Calculated properties

[GGA-PBEsol] orthorhombic NbHf2Sc in #25, -2% equibiaxial strain in (001): lattice constant a = 3.017 angstrom, length of lattice vector b = 4.830 angstrom, lattice constant c = 5.590 angstrom, density ρ = 10.09 g/cm^3, average nearest-neighbor distance = 2.950 angstrom, shortest center-to-vertex distance in the Nb coordination polyhedron = 2.916 angstrom
[GGA-PBE] cubic AlMn3C in #221, ISPIN = 1: lattice constant a = 3.783 angstrom, density ρ = 6.249 g/cm^3, average nearest-neighbor distance = 2.048 angstrom [lab value: AlMn3C (cubic antiperovskite, Pm-3m): a = 3.856 Å]
[r²SCAN] NbMo2 in P-3m1: lattice constant a = 4.503 angstrom, lattice constant c = 2.790 angstrom, density ρ = 9.652 g/cm^3, average nearest-neighbor distance = 2.756 angstrom, shortest center-to-vertex distance in the Mo coordination polyhedron = 2.750 angstrom, distance from molybdenum to the furthest atom in its first coordination sphere = 2.790 angstrom
[rVV10] triclinic PtPdSe4O10 in #2, +1.6% [001] uniaxial strain: lattice constant a = 5.713 angstrom, length of lattice vector b = 6.725 angstrom, lattice constant c = 7.187 angstrom, density ρ = 5.400 g/cm^3, average nearest-neighbor distance = 1.788 angstrom, shortest center-to-vertex distance in the Pd coordination polyhedron = 2.061 angstrom
[GGA-PBE] δ-hafnium(III) nitride: lattice constant a = 4.544 angstrom, density ρ = 13.63 g/cm^3, average nearest-neighbor distance = 2.272 angstrom [lab value: a = 4.518 Å (fcc), density 13.94 g/cm³ (cubic, theoretical density)]
[GGA-PBE] trigonal magnesium silicon nitride in #156, at p = 3 GPa: lattice constant a = 3.089 angstrom, lattice constant c = 5.265 angstrom, density ρ = 3.069 g/cm^3, average nearest-neighbor distance = 1.785 angstrom, mean distance d_avg of the 4 nearest atoms from the Mg site = 2.003 angstrom [lab value: MgSiN2 (Pna21) at ambient pressure: density 3.12 g/cm³ (X-ray density, X-ray powder diffraction)]
[PBE+U] orthorhombic Mn3CdRb4F12 in #65: lattice constant a = 8.715 angstrom, length of lattice vector b = 17.41 angstrom, lattice constant c = 4.371 angstrom
[GGA-PBE] cubic lanthanum hexaboride in #221: lattice constant a = 4.154 angstrom, density ρ = 4.719 g/cm^3, average nearest-neighbor distance = 1.858 angstrom [lab value: a = 4.145 Å, density 4.7 g/cm³]